First-principles data

crystal; space group; system; functional; remark; result
cubic GaCoFeV; F-43m; germanium-for-gallium substitution (Ge_Ga), 25% Ge; r²SCAN+rVV10; -; "DOS within ~0.4 eV of EF 0.646 states/eV per atom; spin polarization ratio near the Fermi energy 37.38 %; total spin magnetic moment of the cell 5.219 μ_B; maximum atom-resolved spin moment 1.165 μ_B"
CaPd4Sn2; I4/mcm; (101) surface, 5.8 Å film; DFT (r2SCAN); -; DOS within ~0.2 eV of EF 0.391 states/eV per atom
Ba2ZnReO6; Fm-3m; -; MS-B86bl; -; maximum atom-resolved spin moment 0.780 μ_B
Ga4In2Te3S3; -; two-dimensional crystal; DFT (PBEsol); doubtful; IP 5.5 eV